Simulation summary

monoclinic sodium hydroxide, +2% biaxial strain in (001), no Poisson relaxation by PBE+D4 → mean electronic dielectric constant ε∞ 2.389, orientationally averaged refractive index in the long-wavelength limit 1.546 [experiment: unstrained NaOH (orthorhombic, Cmcm): refractive index = 1.47 (at 589 nm, middle principal value)]
cubic barium zirconate in Pm3̄m, cubic, under uniaxial strain of -2.4% in the [110] direction, other dimensions fixed by GGA-PBEsol → mean electronic dielectric constant ε∞ 4.948 [experiment: unstrained BaZrO3 (Pm-3m): electronic permittivity = 4]
SrCaPI in Pmm2, orthorhombic by PBE+D3(BJ) (remark: doubtful) → mean electronic dielectric constant ε∞ 4.715, orientationally averaged refractive index in the long-wavelength limit 2.171
WMoS2Se2 in P3m1, +2.4% biaxial strain in the (0001) plane, other dimensions held by PBE+D3(BJ) (remark: doubtful) → mean electronic dielectric constant ε∞ 13.13, orientationally averaged refractive index in the long-wavelength limit 3.624
ordered Cd₀.₅Zn₀.₅Te in P4̄m2, tetragonal by GGA-PBE (remark: doubtful) → mean electronic dielectric constant ε∞ 9.289, orientationally averaged refractive index in the long-wavelength limit 3.048
carbon in Fd3̄m, cubic, under 4 GPa pressure by GGA-PBEsol → mean electronic dielectric constant ε∞ 5.783, orientationally averaged refractive index in the long-wavelength limit 2.405, birefringence n∥ − n⊥ relative to the optic axis 0.000 [experiment: C (diamond, Fd-3m) at ambient pressure: electronic permittivity = 5.7, refractive index = 2.42 (at 514.5 nm); C (graphite, P63/mmc) at ambient pressure: size of the birefringence = 0.5 (single crystal)]
Cd₃BeS₂Se₂ in Cmm2, orthorhombic by GGA-PBEsol (remark: doubtful) → mean electronic dielectric constant ε∞ 6.789, orientationally averaged refractive index in the long-wavelength limit 2.606
beta-gallium nitride, under 4.5 GPa pressure by GGA-PBE → mean electronic dielectric constant ε∞ 5.929 [experiment: GaN (zinc blende, F-43m) at ambient pressure: electronic permittivity = 5.35 (single crystal, 300 K)]
zinc oxide by GGA-PBEsol (remark: doubtful) → mean electronic dielectric constant ε∞ 5.771 [experiment: electronic permittivity = 3.75 (wurtzite)]